Simulation summary

Q: What does HSE06 give for monoclinic PbLu2Se4 (space group P2/m)?
A: The theoretical smallest direct band-gap energy E_g,dir is 2.42 eV.

Task: estimate the r2SCAN+U result for Sr2CoTaO6 (space group Fm-3m).
Answer: mass density 7.23 g/cm³ and E_compound − E_competing phases -21 meV per atom

Q: What does r2SCAN give for hexagonal HfCo3Si2 (space group P6/mmm) (treated as non-magnetic)?
A: The ΔH_f is -0.6 eV atom⁻¹.

Task: estimate the PBE result for RbCaBi (space group P4/nmm).
Answer: mass density 4.23 g/cm³, E_compound − E_competing phases -88 meV per atom and cohesive energy E_c 2.45 eV atom⁻¹

Task: estimate the r2SCAN+rVV10 result for Ba4P2S (space group I-42d).
Answer: average volume per atom 32 Å³ per atom

Measurements on CsBr (Pm-3m) find a band gap of 7.3 eV (CsCl type, mostly low-temperature values).
Q: What does HSE06 give for CsCl-type CsBr (space group Pm-3m)?
A: The theoretical band gap is 5.6 eV.

Task: estimate the r2SCAN result for tetragonal AcOF (space group P4/nmm).
Answer: net magnetic moment μ 0.0 μB per atom

Task: estimate the r2SCAN result for Na3TaTe4 (space group P-43m).
Answer: ΔH_f -0.8 eV atom⁻¹

When Cs3MnBr5 (Cs3CoCl5 type, I4/mcm) is measured, the density is 3.95 g/cm³ (X-ray density, X-ray powder diffraction).
Task: estimate the r2SCAN result for Cs3MnBr5 (space group Cmcm).
Answer: mass density 4.21 g/cm³, E_compound − E_competing phases 57 meV per atom and cohesive energy E_c 3.08 eV atom⁻¹

Task: estimate the r2SCAN result for trigonal Na3LaP2 (space group P-3m1).
Answer: ΔH_f -0.9 eV atom⁻¹

When Pd2CuSn (cabriite, Pmmm) is measured, the density is 11.1 g/cm³.
Task: estimate the r2SCAN result for cubic Pd2CuSn (space group Fm-3m).
Answer: mass density 10.67 g/cm³, E_compound − E_competing phases 11 meV per atom, cohesive energy E_c 4.22 eV atom⁻¹ and total DOS at the Fermi energy 0.36 per eV per atom

Q: What does HSE06 give for tetragonal Cs3Mg2F7 (space group I4/mmm)?
A: The theoretical smallest direct band-gap energy E_g,dir is 8.72 eV.